Ge$_2$Bi$_2$Se$_5$, sheet
functional: r2SCAN meta-GGA
ionization energy: 5.63 eV

monoclinic LaAlTiO$_5$ in C2/c, +1.5% isotropic strain within the (001) plane
functional: GGA-PBEsol
remark: doubtful
mean electron effective mass: 3.24 m_e